At the HSEsol level, NpGa3 (space group P4/mmm) (under uniaxial strain of +1.5% in the [110] direction) (remark: not the ground state) shows a calculated band gap of 0.00 eV.

According to HSE06 hybrid DFT, Au2CdZn (space group P4/mmm) (P4/mmm starting geometry) has a calculated band gap of 0.00 eV.

According to HSEsol, WCr10 (space group C2/m) has a calculated band gap of 0.00 eV.

At the Hartree-Fock level, W2SnS5Te (space group Cm) shows a calculated band gap of 6.04 eV.

At the GGA-PBEsol level, AlFe2Si (space group Fm-3m) shows a calculated band gap of 0.00 eV.

According to LC-ωPBE, SO3 (space group P-421c) (under an applied pressure of 3 GPa) has a calculated band gap of 13.59 eV.

At the r2SCAN meta-GGA level, InAlB2P4 (space group P3m1) (-4.5% biaxial (0001) strain at constant perpendicular cell length) shows a calculated band gap of 0.00 eV.

According to HSE06+D3, C6H4F8N2O6 (space group P-1) (under an applied pressure of 1 GPa) has a calculated band gap of 6.29 eV.

According to QSGW, AsOF (space group P21) has a calculated band gap of 6.86 eV.

According to r2SCAN+D3(BJ), Ag3LaAs2 (space group P-3m1) has a calculated band gap of 0.24 eV.

At the HSE06 hybrid DFT level, Cd2BiSbO6 (space group R-3) (constrained to the Zn2BiSbO6 lattice) shows a calculated band gap of 3.16 eV.

According to r2SCAN+D3(BJ), Ga7AlSe5S3 (space group P3m1) (sheared by +4.5% between the [1-100] and [11-20] axes) has a calculated band gap of 1.38 eV.

At the r2SCAN0 level, ZnN6 (space group C2) (biaxial ε∥ = +2.4%, (010) plane) shows a calculated band gap of 6.01 eV.

At the HSE06 hybrid DFT level, MoWGe4 (space group Cmmm) (under an applied pressure of 12 GPa) shows a calculated band gap of 0.00 eV.

According to HSEsol+SOC, Ti3GaC (space group Pm-3m) (+3% biaxial strain in the (001) plane) has a calculated band gap of 0.00 eV.

At the HSE06 hybrid DFT level, FeIrSe3 (space group Cmc21) (constrained to the FeCoSe3 lattice) shows a calculated band gap of 0.00 eV.

According to HSE06 hybrid DFT, CrRu3 (space group Pm-3m) has a calculated band gap of 0.00 eV.

According to HSE06 hybrid DFT, rhodochrosite (MnCO3) has a calculated band gap of 5.32 eV.

At the r2SCAN0 level, C12H36Cl12O6S6Tc3 (space group P-1) shows a calculated band gap of 4.44 eV.

According to optB88-vdW, Cs2CdSnTeSe3 (space group Cm) has a calculated band gap of 1.57 eV.

At the PBE0-1/3 level, CaAl2ZrO6 (space group R32) shows a calculated band gap of 6.85 eV.

At the r2SCAN meta-GGA level, Ti6CrSb2 (space group Amm2) (-2% uniaxial strain along [001]) shows a calculated band gap of 0.00 eV.

According to evGW0@r2SCAN, CsPbSiO3F (space group P-6m2) (constrained to the CsPbCO3F lattice) has a calculated band gap of 5.28 eV.

According to HSE06@PBE, Hg2SO4 (space group P2/c) (biaxial ε∥ = -1.2%, (001) plane) has a calculated band gap of 3.11 eV.

At the HSE06 hybrid DFT level, LaTiO3 (space group Imma) shows a calculated band gap of 0.00 eV. As measured, LaTiO3 (perovskite) has a band gap of 0.2 eV (Mott insulator).

At the rev-vdW-DF2 level, PbAsSe (space group Pnna) shows a calculated band gap of 0.00 eV.

At the GGA-PBEsol level, Zn2Hg2SSe3 (space group P3m1) shows a calculated band gap of 0.00 eV.

According to r2SCAN+rVV10, C4H10F4GeS2 (space group P21/c) has a calculated band gap of 4.97 eV.

At the HSE06 hybrid DFT level, InCuO (space group P21/m) shows a calculated band gap of 0.00 eV.

According to HSE06 hybrid DFT, rutile NbO2 has a calculated band gap of 0.00 eV. In experiments on NbO2 (I41/a), the band gap is 0.88 eV.

At the HSE06+D3 level, ScOI (space group C2/m) (biaxial ε∥ = -1%, (100) plane) shows a calculated band gap of 3.09 eV.

According to HSE06@PBE, a two-dimensional (2D) nanosheet of Al2SeS has a calculated band gap of 2.76 eV.